Simulation summary

- amorphous Al2O3 with a surface OH density of 7.2 nm⁻², surface Al atom (bonded to 5 O, and to O of the adsorbate; 2.0 Å below the adsorbate-free surface's top heavy atom) beside intact adsorbed SiMe3(OH), coverage = 0.90/nm2: r²SCAN+rVV10 (remark: one small patch, and a learned potential made the glass; the surface is metastable, as it has a lower form) shortest bond length Al-O 1.83 Å, longest bond length Al-O 2.09 Å, bond length Al-O (to the adsorbate) 1.97 Å